| compound | symmetry | system | expt. | functional | remark | result |
|---|---|---|---|---|---|---|
| MgPdGa | Pnma | (100) surface, 5.8 Å film | - | r2SCAN | - | surface energy 1.1 J/m² |
| NbNiGe | I4/mmm | (001) surface, 6.4 Å film | - | r2SCAN-L | - | work function 3.7 eV |
| Sb2AsS2 | C2/m | sheet, 2 layers | - | r2SCAN+D3(BJ)+SOC | - | electron affinity 3.7 eV |
| trigonal BaIrGaO6 (barium iridium gallium oxide) | P312 | (11-20) facet, film thickness 10.4 Å | - | TM | doubtful: the gap is so narrow that the bands may be crossed or inverted | calculated band gap 0.0 eV |
| c-indium oxide | - | Bi_{In} (site 1 of 2), sublattice concentration 1/16 | undoped In2O3 (cubic, Ia-3): band gap 2.6 eV (indirect, forbidden) | HSE06 | - | calculated widest gap near the Fermi level 2.046 eV; calculated gap between filled and empty levels 2.046 eV |
| Cd4HgSe5 | I-4m2 | - | - | PBEsol | - | volume 28 Å³ per atom |
| WAlO4 | Cmmm | (100) surface, 12.7 Å film | - | r2SCAN+SOC | - | density of states within about 0.2 eV of the Fermi level 0.115 states/eV per atom |
| triclinic Te2O3ClF | P1 | - | - | HSE06+D3 | doubtful: the cell and its end members may not have kept one structure | energy of mixing from Te2O3F2 and Te2O3Cl2 in the P-1 structure 10.96 meV/atom |
| tetragonal LaCuZnGa2 intermetallic | I-4m2 | (100) facet, film thickness 6.4 Å | - | r2SCAN+SOC | - | surface energy 1.3 J/m² |
| Fe3Al2Si | P63/mmc | (10-10) surface, 12.4 Å film | - | r2SCAN+rVV10 | doubtful: it includes the strain energy of another functional's geometry | surface energy 2.2 J/m² |
| monoclinic LaSbP2 | Cm | - | - | PBEsol | - | energy of formation -0.8 eV per atom |
| (100) orthorhombic strontium peroxide surface | Immm | film thickness 6.3 Å | - | r2SCAN | - | electron affinity 1.2 eV |
| monoclinic Y2BiCu3O6 (yttrium bismuth copper oxide) | C2/m | - | - | LDA | doubtful | mean electron mass 2.12 electron masses |
| MnAsS4 | - | neutral Mn vacancy in a sheet, 36-atom cell | - | PBEsol | - | work function 6.0 eV |
| tetragonal Ta8Pd intermetallic | I4/mmm | (100) facet, film thickness 4.8 Å | - | MACE-MPA-0 (machine-learned potential) | - | surface energy 2.8 J/m² |
| triclinic Fe3Pd2Ni2 intermetallic | P-1 | - | - | MACE-MPA-0 (machine-learned potential) | - | volume 13 Å³ per atom |